Simulation summary

OH-terminated amorphous SiO2 (4.1 OH nm⁻²), reaction SiMe2(nBu)(NMe2) → SiC8H21N(H)* (in which the surface's O-H bond parts, with what it took from the surface in brackets; SiMe2(nBu)(NMe2) = butyl(dimethylamino)dimethylsilane), 1.45 nm² cell
functional: r2SCAN+rVV10
remark: one patch of a glass that a learned potential made; the saddle may be that of another motion; the slab has a lower form
q_B(reacting O, TS) from Bader charge analysis: -1.49 e
q_B(reacting H, TS) from Bader charge analysis: 0.66 e
q_B(reacting N, TS) from Bader charge analysis: -1.52 e

OH-terminated amorphous Al2O3 (7.2 OH nm⁻²), reaction [C2H3O2]* + Mo(cht)(CO)3 → [C2H3O2]Mo(cht)(CO)2* + CO (Mo(cht)(CO)3 = tricarbonyl(cycloheptatriene)molybdenum) at a full inhibitor layer of acetic acid (bound by AcOH + OH* → C2H3O2* + H2O; 5.4 per nm²), 1.11 nm² cell
functional: r2SCAN+rVV10
remark: an unconfirmed saddle; one patch of a glass that a learned potential made; the reference layer relaxed to a lower form; the slab has a lower form
q_B(reacting O, TS) from Bader charge analysis: -1.26 e
q_B(reacting Mo, TS) from Bader charge analysis: 1.46 e
q_B(reacting C, TS) from Bader charge analysis: 1.06 e

OH-terminated amorphous HfO2 (6.7 OH nm⁻²), reaction O-H* + HfCp2Me2 → O-Hf(C5H5)2Me* + CH4 (HfCp2Me2 = bis(cyclopentadienyl)dimethylhafnium) at a full inhibitor layer of acetylacetone (enol) (bound by Hacac + OH* → C5H7O2* + H2O; 3.3 per nm²), 1.19 nm² cell
functional: r2SCAN+rVV10
remark: a surface atom is drawn up, over an unknown barrier; an unconfirmed saddle; one patch of a glass that a learned potential made
q_B(reacting O, TS) from Bader charge analysis: -1.30 e
q_B(reacting H, TS) from Bader charge analysis: 0.46 e
q_B(reacting Hf, TS) from Bader charge analysis: 2.26 e
q_B(reacting C, TS) from Bader charge analysis: -0.43 e

bare Mo(110), reaction [C4H9O3P]H* + HfCl4 → [C4H9O3P]HfCl3* + HCl at a full inhibitor layer of butylphosphonic acid (bound by BuPO3H2 → PC4H10O3* + ½ H2; 5.9 per nm²), less one molecule per cell,, 1.54 nm² cell
functional: r2SCAN+rVV10
remark: the reference layer relaxed to a lower form
q_B(reacting O, TS) from Bader charge analysis: -1.46 e
q_B(reacting H, TS) from Bader charge analysis: 0.47 e
q_B(reacting Hf, TS) from Bader charge analysis: 2.45 e
q_B(reacting Cl, TS) from Bader charge analysis: -0.45 e

Ru(0001) (clean surface), reaction RuO4 → RuO3* + O* at a full inhibitor layer of benzenethiol (bound by PhSH → C6H5* + S* + ½ H2; 1.9 per nm²), 1.57 nm² cell
functional: r2SCAN+rVV10
q_B(reacting O, TS) from Bader charge analysis: -0.90 e